Simulation summary

Compound; Symmetry; System; Method; Remark; Net moment [μB/atom]
BiF₅Ni; C2/c; moments aligned ↑↑↓↓; BEEF-vdW; -; 0.00
FeRu₆W; P4/mmm; shear strain of +3.38% between the [001] and [110] directions; PBEsol; not the ground state; 0.00
Co5Ni4; I4/mmm; -; OFR2; -; 1.22
Sc2MnCdC; P4/mmm; on the lattice of Sc2MnAuC; HSE03; -; 0.65